cubic Mo3Si (trimolybdenum silicide) in Pm-3n, vacancy-mediated migration of In, substitutional on the Mo site, paired with V_Mo by RPBE on r²SCAN geometries (remark: the same calculation in r2SCAN missed its lab check; an upper bound) → activation energy of diffusion at a fixed vacancy concentration 1.64 eV
hexagonal HfB2 (hafnium diboride) in P6/mmm, vacancy-mediated migration of Mn, substitutional on the Hf site, paired with V_Hf by PBEsol on r²SCAN geometries (remark: the same calculation in r2SCAN missed its lab check; may not be converged with the cell's size) → activation energy of diffusion at a fixed vacancy concentration 5.44 eV
IrSi in Pnma, Re migration by the vacancy mechanism, on Ir's site, paired with a vacancy of Ir, axes b < a < c by PBEsol on r²SCAN geometries (remark: the same calculation in r2SCAN missed its lab check) → activation energy of diffusion at a fixed vacancy concentration 3.01 eV
HfC in Fm-3m, Ti migration by the vacancy mechanism, on Hf's site, paired with a vacancy of Hf by RPBE on r²SCAN geometries (remark: the same calculation in r2SCAN missed its lab check; a lower path may be missing) → activation energy of diffusion at a fixed vacancy concentration 4.75 eV
hexagonal TaN (tantalum nitride) in P-6m2, vacancy-mediated migration of Be, substitutional on the N site, paired with V_N by optB86b-vdW on r²SCAN geometries (remark: the same calculation in r2SCAN missed its lab check; may not be converged with the cell's size) → activation energy of diffusion at a fixed vacancy concentration 2.77 eV
orthorhombic RhSi (rhodium silicide) in Pnma, vacancy-mediated migration of Mn, Rh-substitutional, in a pair with V_Rh, axes chosen so that c > a > b by RPBE on r²SCAN geometries (remark: the same calculation in r2SCAN missed its lab check; an upper bound) → activation energy of diffusion at a fixed vacancy concentration 2.45 eV
cubic intermetallic RuTi in Pm-3m, vacancy-mediated migration of Ag, substitutional on the Ru site, paired with V_Ru by PBEsol on r²SCAN geometries (remark: the same calculation in r2SCAN missed its lab check; an upper bound) → activation energy of diffusion at a fixed vacancy concentration 3.82 eV
hexagonal NbN (niobium nitride) in P-6m2, vacancy-mediated migration of Hf, substitutional on the Nb site, paired with V_Nb by RPBE on r²SCAN geometries (remark: the same calculation in r2SCAN missed its lab check) → activation energy of diffusion at a fixed vacancy concentration 2.61 eV
RuSi in Pm-3m, V migration by the vacancy mechanism, on Si's site, paired with a vacancy of Si by RPBE on r²SCAN geometries (remark: the same calculation in r2SCAN missed its lab check; the lone guest isn't fully relaxed; a moment differs between the k-meshes) → activation energy of diffusion at a fixed vacancy concentration 3.42 eV
cubic intermetallic ScAl in Pm-3m, vacancy-mediated migration of vanadium, substitutional on the Al site, paired with V_Al by optB86b-vdW on r²SCAN geometries (remark: the same calculation in r2SCAN missed its lab check; the whole cell distorts, so it may depend on the cell's size; an upper bound) → activation energy of diffusion at a fixed vacancy concentration 2.70 eV
hexagonal titanium aluminum nitride (Ti2AlN) in P6_3/mmc, vacancy-mediated migration of vanadium, substitutional on the Al site, paired with V_Al by PBEsol on r²SCAN geometries (remark: the same calculation in r2SCAN missed its lab check; an upper bound) → activation energy of diffusion at a fixed vacancy concentration 0.93 eV
cubic ZrC (zirconium carbide) in Fm-3m, vacancy-mediated migration of Au, substitutional on the Zr site, paired with V_Zr by optB86b-vdW on r²SCAN geometries (remark: the same calculation in r2SCAN missed its lab check; an upper bound; a lower path may be missing) → activation energy of diffusion at a fixed vacancy concentration 2.10 eV
hexagonal MoP (molybdenum phosphide) in P-6m2, vacancy-mediated migration of Au, substitutional on the P site, paired with V_P by r2SCAN (remark: this method missed its lab check) → activation energy of diffusion at a fixed vacancy concentration 1.67 eV
orthorhombic TiSi2 (titanium disilicide) in Cmcm, vacancy-mediated migration of Co, replacing silicon, paired with a silicon vacancy, with a < c < b by r2SCAN (remark: this method missed its lab check) → activation energy of diffusion at a fixed vacancy concentration 1.19 eV